Calculated properties

Task: estimate the PBEsol result for Mg4SSe4Zn (P1).
Answer: energy of formation -1.13 eV per atom

Q: What does r2SCAN give for GeSi3C3Sn (Amm2)?
A: The energy of formation is 0.22 eV per atom.

Task: estimate the r2SCAN result for CaYZn4 (Immm).
Answer: energy of formation -0.37 eV per atom

Q: What does optB86b-vdW give for Nb2PtS4Se2 (C2/m) (remark: doubtful: it includes the strain energy of another functional's geometry)?
A: The energy of formation is -0.92 eV per atom.

Q: What does SevenNet-l3i5 (machine-learned potential) give for AgAu3La4 (Pm)?
A: The energy of formation is -0.69 eV per atom.

Q: What does r2SCAN give for Li4NbS8TaV2 (Imm2)?
A: The energy of formation is -1.41 eV per atom.

Q: What does r2SCAN+D3(BJ) give for a 2D slab of CSe3Ta3 (R-3) (1 layer)?
A: The energy of formation is -0.74 eV per atom.

Task: estimate the vdW-DF-cx result for TlAlPo2 (I4/mcm).
Answer: energy of formation -0.28 eV per atom